Relaxed structures from a DFT study of the etch step HCl(g) → Cl (on 1 Mo) + H (on 2 Mo) (HCl splitting its H-Cl bond, starting over Mo and S) on monolayer MoS2, with one top S in 16 missing

They can include metastable forms and reference structures, such as a clean host or a free molecule. Learned potentials proposed many of the starting structures, and made any amorphous part.

A slab (ClHMo16S31), relaxed in r2SCAN+rVV10 with the first atom held:
49
Lattice="12.6927 0 0 -6.3464 10.9922 0 0 0 20" pbc="T T F"
S 1.587 0.916 6.052
S 4.752 0.884 6.133
S 7.906 0.908 6.109
S 11.07 0.901 6.088
S -0.015 3.662 6.077
S 3.172 3.654 6.09
S 6.338 3.654 6.118
S 9.494 3.665 6.102
S -1.615 6.428 6.127
S 1.577 6.413 6.097
S 4.77 6.403 6.105
S 7.925 6.424 6.137
S 6.299 9.144 6.106
S -3.158 9.161 6.138
S -0.032 9.161 6.136
S 3.153 9.166 6.098
Mo -0.017 1.818 7.619
Mo 3.158 1.825 7.648
Mo -1.593 4.564 7.648
Mo 1.579 4.569 7.641
Mo -4.784 10.083 7.554
Mo 6.334 1.82 7.677
Mo 9.498 1.829 7.656
Mo 4.744 4.571 7.661
Mo 7.923 4.576 7.675
Mo 0.001 7.316 7.671
Mo 3.171 7.326 7.652
Mo 6.329 7.323 7.668
Mo -3.168 7.353 7.727
Mo -1.601 10.045 7.74
Mo 1.579 10.07 7.67
Mo 4.722 10.074 7.652
S 1.577 0.875 9.161
S 4.738 0.932 9.238
S 7.925 0.911 9.226
S 11.095 0.922 9.19
S -0.001 3.636 9.192
S 3.15 3.65 9.205
S 6.33 3.658 9.223
S 9.517 3.656 9.213
S -1.571 6.373 9.225
S 1.593 6.392 9.209
S 4.744 6.399 9.211
S 7.913 6.396 9.238
S 0.024 9.138 9.241
S 3.162 9.15 9.218
Cl 6.354 9.167 9.295
S -3.022 9.059 9.48
H -2.086 8.502 10.37
